Calculated properties

AlNi2Si in Fm-3m, no. 225 was studied in r²SCAN, where its formation energy per atom equals -0.54 eV/atom.